First-principles data

| Compound | Symmetry | Functional | Energy of formation [eV/atom] |
|---|---|---|---|
| TlHPO<sub>3</sub> | P2<sub>1</sub>/c, monoclinic | r²SCAN | -1.63 |